an O vacancy holding one H in amorphous In-Ga-Mg oxide (In:Ga:Mg = 1:1:1), mean over sites / HSE06 (relaxed in HSE06) (remark: a learned potential made the glass; not checked against measurements) / min. single-hop energy barrier for hydroxyl formation from H bound to metal, charge state +1 1.12 eV / minimum one-step diffusion barrier for H hopping between metal neighbors in the +1 charge state 1.71 eV
F occupying the oxygen site in amorphous 2:2:1 In-Ga-Zn oxide, avg. over sites / DD-PBE0 (remark: a learned potential made the glass; not checked against measurements; a lower hop is often missed; one hop doesn't show how mobile it is) / minimum single-hop activation energy for F migration, q = +1 1.69 eV
interstitial oxygen in amorphous indium zinc oxide (In:Zn = 1:3), mean over 4 sites with 4 Zn around the defect's anion / HSE (remark: a learned potential made the glass; not checked against measurements; it may sooner change its charge at some sites; a lower hop is often missed) / lowest single-hop barrier (charge -2, the spare oxide ion moves on) 0.62 eV
H interstitial in amorphous InGaZnO4, site-averaged (4 sites) with 1 In + 1 Ga in the surrounding shell / HSE (remark: a learned potential made the glass; not checked against measurements; in r2SCAN it would probably ionise first at some sites; a larger cell would probably lower r2SCAN's barrier at most sites) / min. single-hop energy barrier for hydroxyl formation from H bound to metal, charge state -1 1.18 eV